formula & symmetry & functional & density [g/cm3] & cohesive energy (E$_{coh}$) [eV per atom] \\
\hline
MgK$_{4}$P$_{2}$ & R$\bar{3}$m & r2SCAN+rVV10 & 1.60 & 2.26 \\